DFT results

Calculations on Ni5Co4Mn3 [Pmm2, #25] with DFT (LDA) (remark: doubtful: it includes the strain energy of another functional's geometry) yield a formation enthalpy of 0.01 eV per atom.
Calculations on Sn6NO [R-3] (on the lattice of V6NO) with DFT-PBEsol yield a bulk modulus of 784 GPa.